According to r2SCAN+rVV10, wurtzite GaN co-doped with Be (25% of cation sites) and Zr (25% of cation sites) (zero external stress, random alloy modelled by one Ga24Be12Zr12N48 SQS) has an effective coordination of N atoms of 3.6 and a mean bond length at N sites of 1.921 Å.